zinc disulfide (space group P-42_1m, no. 113) by DFT-r2SCAN → formation energy -0.5 eV atom⁻¹
PdGa5 (space group I4/mcm) by DFT-r2SCAN → formation energy -0.2 eV atom⁻¹
LaIr2Sn2 (space group P4/nmm) by DFT-PBE → formation energy -0.6 eV atom⁻¹
Cs2Rh3Pb5 (space group R-3m) by DFT-PBE → formation energy -0.1 eV atom⁻¹
LiAlGeO4 (space group Imma, no. 74) by DFT-r2SCAN → formation energy -2.5 eV atom⁻¹
Ca3NdNi4 (space group Pm) by DFT-r2SCAN → formation energy -0.1 eV atom⁻¹
BaAlO(BO3) (space group Cccm, no. 66) by DFT-r2SCAN → formation energy -3.1 eV atom⁻¹
MgAgAs (space group F-43m, no. 216) by DFT-PBE → formation energy -0.3 eV atom⁻¹